Computed values

When the reaction O-H* + B2H6 → O-B2H5* + H2 (first ligand exchange) on α-cristobalite SiO$_{2}$(101) with single silanols (one OH per surface Si) at 4.9 per nm² (1.63 nm² cell) is calculated with rev-vdW-DF2//r2SCAN+rVV10 (remark: not checked against measurements), the adsorption energy before reaction (negative if bound) is -0.26 eV and the reaction energy (from the separated reactants to the separated products, at the best site found) is -0.87 eV.
When hexagonal BaZrSe3 (space group P63/mmc) (r2SCAN structure) is calculated with LAK + Boltzmann transport with a constant mean free path (remark: not checked against measurements; without dispersion, so weakly bound layers or chains may lie too far apart; its Fermi surface is small, so slight doping could change this greatly; it has a gap, or nearly one, in some functional, so may be no metal), the transverse orbital magnetoresistance Δρ/ρ (averaged over three axes, with field times mean free path at 100 T nm) is 6.5 %, the transverse orbital magnetoresistance Δρ/ρ (averaged over three axes, with field times mean free path at 1000 T nm) is 390 %, the longitudinal orbital magnetoresistance Δρ/ρ (averaged over three axes, with field times mean free path at 100 T nm) is 0.23 % and the longitudinal orbital magnetoresistance Δρ/ρ (averaged over three axes, with field times mean free path at 1000 T nm) is 0.81 %.
When the gas-phase ion-pair formation e⁻ + BCl3(SMe2) → BCl2(SMe2)⁺ + Cl⁻ + e⁻ is calculated with r2SCAN-D4//ωB97X-D3(BJ) (remark: not checked against measurements), the thermochemical threshold energy at 0 K is 6.68 eV.
We ran CCSD(T) with measured sublimation enthalpies on the reaction Ru(cod)(CO)3(g) + 2 CH3CH2OH(g) → Ru(s) + 2 CH3CHO(g) + 4 C2H4(g) + 3 CO(g) (cod: 1,5-cyclooctadiene) and found that its reaction enthalpy at 298 K is 4.09 eV.
We ran r²SCAN on O on F's site next to interstitial H in CaF2 (space group Fm-3m) (charge 0, C3v symmetry, local vibrational mode: the highest of 2, mainly a stretch of O-H) and found that its harmonic wavenumber is 3743 cm-1, its harmonic wavenumber (D in place of the defect's H) is 2727 cm-1 and its harmonic wavenumber (¹⁸O in place of ¹⁶O at the defect's O) is 3730 cm-1.
When gaseous AsHBr⁻ (singlet, anion of: bromohydridoarsenic) is calculated with ωB97X-D3(BJ), the harmonic wavenumber (mode 1 of 3 in ascending order) is 248 cm-1, the harmonic wavenumber (mode 2 of 3 in ascending order) is 706 cm-1 and the harmonic wavenumber (mode 3 of 3 in ascending order) is 2155 cm-1.
We ran PBE0-D3(BJ)/SMD//B3LYP-D4 on H$_{3}$PO$_{4}$-assisted hydrolysis of the Si–N bond in the SiCN cluster model Si(NH$_{2}$)$_{3}$-NHSi(CH$_{3}$)$_{3}$ in aqueous solution (3 further explicit waters, etchant at 1 mol/L, associative path) (remark: this method missed its lab check) and found that its Gibbs energy of the product complex relative to the separated reactants (25 °C) is -124.2 kJ/mol.
We ran HSE06 + a hydrogenic model with r2SCAN's band mass on bromine on the oxygen site in argutite (germanium dioxide) (remark: the host's gap may be too narrow; this method missed its lab check) and found that its transition level above valence band (+1/0) is 3.78 eV and its transition level below conduction band (+1/0) is 0.02 eV.